{"compound": "cubic CaSrFeBiO6", "space_group": "F-43m, #216", "method": "DFT-PBEsol", "remark": "not the ground state", "E_f [eV/atom]": -1.87}
{"compound": "trigonal BeCdZnSe3", "space_group": "P3m1, #156", "method": "DFT-PBEsol", "elastic Debye temperature θD [K]": 259.7}
{"compound": "rhombohedral CaZrO2F2", "space_group": "R3m, #160", "method": "DFT-PBEsol", "density ρ [g/cm3]": 4.575, "mean nearest-neighbor separation [Å]": 2.157, "lattice parameter a [Å]": 3.695, "unit-cell edge length c [Å]": 18.53, "mean first-shell distance ⟨R⟩ for the Zr site [Å]": 1.939}
{"compound": "cubic VFeCoGe", "space_group": "F-43m, #216", "method": "DFT (LDA)", "density of states within about 0.2 eV of the Fermi energy [states/eV per atom]": 0.534, "average Fermi velocity [10⁵ m/s]": 1.930, "spin polarization P close to the Fermi level [%]": 75.29, "largest single-site spin moment (m_max) [Bohr magnetons]": 1.028}